Computed values

Task: estimate the hybrid DFT (HSE06) result for Zn4B6O13 (space group I-43m, No. 217).
Answer: calculated min. direct gap 5.70 eV
Measurements on it find a band gap of 5.8 eV.

Task: estimate the hybrid DFT (HSE06) result for ZnInO(PO4) (space group Pnma, No. 62).
Answer: HSE06 maximum zone-center phonon frequency without the non-analytical term correction 1162 1/cm

Task: estimate the hybrid DFT (HSE06) result for tetragonal PbVO3.
Answer: calculated min. direct gap 3.42 eV, density ρ 7.22 g/cc and formation energy ΔEcp relative to the most competing phases 7 meV per atom

Q: What does DFT (r2SCAN) give for Ta2Nb2W3As2 (space group I4/mmm)?
A: The E_form is -0.30 eV atom⁻¹.